Calculated properties

- AlCr4Fe2Ga (#59), (010)-plane biaxial strain: -3%: MS-PBEl DOS near EF (about ±0.4 eV) 0.682 states/eV per atom
- AgAu7CuSn3 (#44), [010] axis strained uniaxially by +2.4%: DFT-PBEsol DOS near EF (about ±0.4 eV) 0.301 states/eV per atom, energy difference ΔE with respect to the unstrained lattice 1.595 meV per atom, uniaxial tensile stress (negative in compression) 1.149 GPa
- Au4CeGaZn (#119): DFT-r2SCAN DOS near EF (about ±0.4 eV) 0.757 states/eV per atom, DOS spin polarization near EF 52.63 %, highest spin moment of any atom 0.879 μ_B
- Mo16AgAu (C2/m), -0.8% uniaxial strain along [100]: DFT-r2SCAN DOS near EF (about ±0.4 eV) 0.816 states/eV per atom, energy difference ΔE with respect to the unstrained lattice 0.543 meV per atom, uniaxial tensile stress (negative in compression) -1.219 GPa
- C3Te2 (#64), 2 GPa: r2SCAN+D4 DOS near EF (about ±0.4 eV) 0.212 states/eV per atom
- PPd2Te3 (#164), cell parameters taken from Pd2AsTe3: rev-vdW-DF2 DOS near EF (about ±0.4 eV) 0.393 states/eV per atom
- Al2CoCu2Nb (#51): DFT-r2SCAN DOS near EF (about ±0.4 eV) 0.533 states/eV per atom
- MoWB4 (R-3m), R-3m order with 0% unlike pairs: DFT-PBEsol DOS near EF (about ±0.4 eV) 0.284 states/eV per atom, total energy with respect to the R-3m configuration with 14% unlike-atom pairs 1.035 meV per atom
- C2Ga2NbZr3 (#164), P-3m1 ordering, 0% unlike pairs: DFT-r2SCAN DOS near EF (about ±0.4 eV) 0.363 states/eV per atom, configurational energy (P3m1 ordering taken as zero) 9.651 meV per atom
- Fe2S3N (C2/m), C2/m order with 0% unlike pairs: BEEF-vdW DOS near EF (about ±0.4 eV) 0.460 states/eV per atom, DOS spin polarization near EF -57.33 %, highest spin moment of any atom 1.451 μ_B
- Mo3PbO8 (Immm): DFT-PBEsol DOS near EF (about ±0.4 eV) 0.509 states/eV per atom, DOS spin polarization near EF 9.56 %, highest spin moment of any atom 0.780 μ_B
- O9V4 (#62), uniaxial [010] strain of +1.5%, laterally clamped: DFT-HSE06 (remark: doubtful: the run may have ended in a false, metastable or unconverged electronic or spin state) DOS near EF (about ±0.4 eV) 0.057 states/eV per atom, DOS spin polarization near EF 100 %, highest spin moment of any atom 1.107 μ_B
- CuSe4W (#13): DFT-PBEsol DOS near EF (about ±0.4 eV) 0.565 states/eV per atom
- Hf5Se8Zr (#1), [001] axis strained uniaxially by +1%: DFT (LDA) DOS near EF (about ±0.4 eV) 0.536 states/eV per atom
- FeH3Na (#194), parallel spin configuration: DFT-HSE06 DOS near EF (about ±0.4 eV) 0.221 states/eV per atom, DOS spin polarization near EF -42.90 %
- InSbTe3 (#8): r2SCAN+D3(BJ) DOS near EF (about ±0.4 eV) 0.139 states/eV per atom, configurational energy (Cmc21 ordering taken as zero) 6.888 meV per atom
- La4Tl3 (#148): DFT-HSE06 DOS near EF (about ±0.4 eV) 0.870 states/eV per atom
- Hf3Ru4Zr (#12): HISS DOS near EF (about ±0.4 eV) 0.127 states/eV per atom
- Hf5Mo6Ti3 (#6): BEEF-vdW DOS near EF (about ±0.4 eV) 1.316 states/eV per atom
- CoNiPt4 (#129): DFT-HSE06 DOS near EF (about ±0.4 eV) 0.372 states/eV per atom, DOS spin polarization near EF -16.40 %, highest spin moment of any atom 2.439 μ_B
- Ga2ScSe6Y3 (#8), (100) plane strained biaxially by +1.6%, remaining dimensions unchanged: r2SCAN+SOC DOS near EF (about ±0.4 eV) 0.469 states/eV per atom
- Zn4InPbSi2As8 (Amm2), +2% uniaxial strain along [010], other dimensions held: GAM DOS near EF (about ±0.4 eV) 0.378 states/eV per atom, energy difference ΔE with respect to the unstrained lattice 1.989 meV per atom, uniaxial tensile stress (negative in compression) 1.522 GPa
- MgNi9Y2 (#160): DFT-r2SCAN DOS near EF (about ±0.4 eV) 0.824 states/eV per atom, DOS spin polarization near EF -40.17 %, highest spin moment of any atom 0.412 μ_B
- Si3W5 (#140): DFT-r2SCAN DOS near EF (about ±0.4 eV) 0.532 states/eV per atom